DFT results

compound	space group	method	formation energy [eV per atom]
Cs2Rb2NiPdSe4	Pmm2	PET-OMat-S (machine-learned potential)	-0.83
ordered Hf0.75Zr0.25Fe2	R3m	r2SCAN	-0.24
NbCu4	R-3m	PET-OMat-S (machine-learned potential)	0.14
AlTaNi2	P4/mmm	RPA@r²SCAN	-0.39